Calculated properties

Y2ScN3 in P-3m1, no. 164, interstitial H atom, in the growth environment that most promotes this defect by r²SCAN with HSE06 band edges → formation energy with the Fermi level at midgap 0.41 eV
monoclinic ZrO2 in P21/c, Hf on Zr's site next to Mg on Zr's site by HSE06 → metastable acceptor ionization energy (0/-) 1.69 eV, metastable (0/-) acceptor level below the conduction band 3.52 eV, metastable (-/2-) double acceptor level above the valence band 0.99 eV, metastable (-/2-) double acceptor level below the conduction band 4.21 eV
HfZrO4 in Pc, vacancy of O next to a vacancy of Zr, an ordered alloy by r²SCAN (remark: the host may rearrange around v_O–v_Zr(0)) → (0/2-) transition level above the valence band 0.66 eV
La5Bi3 (10-11) in P63/mcm, no. 193, 2 La termination above Bi by r²SCAN+rVV10 → work function 2.80 eV